Calculations on near-interface Ge_In in an a-Al2O3/a-In3GaZn2O8 stack (2.3 Å deep in a-In3GaZn2O8, measured from interface 1) with DFT-HSE06 (remark: one site in one model; shallow levels aren't counted) yield a Fermi-level-independent charge state in the band gap of amorphous In3GaZn2O8 of 1 e.

Calculations on missing O atom near the interface of amorphous HfO2 with amorphous In3GaZn2O8 (distance to interface 1 = 1.1 Å, in a-HfO2, nearest neighbors 2 × Hf, 1 × Zn) with HISS (remark: one site in one model; shallow levels aren't counted; a lower structure may be missing) yield a Fermi-level-independent charge state in the band gap of amorphous In3GaZn2O8 of 2 e.